Calculations on rhombohedral Ge3Sn3N8 (space group #146) with HSE06@PBE yield a computed minimum direct band gap of 1.829 eV.

Calculations on monoclinic AgH4GaO4 (space group #10) (external pressure of 2 GPa) with HSE06@PBE yield a computed minimum direct band gap of 2.893 eV.

Calculations on GeSi5N8 (space group Pm) (-0.5% biaxial strain in the (010) plane) with LDA yield a computed minimum direct band gap of 4.142 eV.

With PBE0, we obtain for Cu3TaTe4 (space group P-43m) a computed minimum direct band gap of 3.032 eV.

Calculations on monoclinic GeSiO4 (space group #5) (+0.8% equibiaxial strain in (001)) with HSE06@PBE yield a computed minimum direct band gap of 6.447 eV.

With HSE06@PBE, we obtain for monoclinic HfZrO4 (hafnium zirconium oxide) (space group #11) (-2% equibiaxial strain in (001)) a computed minimum direct band gap of 6.224 eV.

With r2SCAN, we obtain for monoclinic PbCd5S2Se4 (space group #8) a computed minimum direct band gap of 1.723 eV.

Calculations on tetragonal Si2CGe (space group #115) with GFN1-xTB (tight binding) yield a computed minimum direct band gap of 0.814 eV.

With B3LYP, we obtain for GeTiO4 (space group P-4m2) (on the lattice of GeSnO4) a computed minimum direct band gap of 3.452 eV.

With HSE06@PBE, we obtain for In2PAs (space group F-43m) (-0.8% biaxial strain in the (001) plane) a computed minimum direct band gap of 0.815 eV.

Calculations on Ge3Si7 (space group R3m) (-1.6% biaxial strain in the (010) plane) with PBEsol (remark: doubtful: the gap is so narrow that the bands may be crossed or inverted) yield a computed minimum direct band gap of 0.822 eV.

Calculations on α-Pb3V2O8 with HSE06 yield a computed minimum direct band gap of 3.959 eV.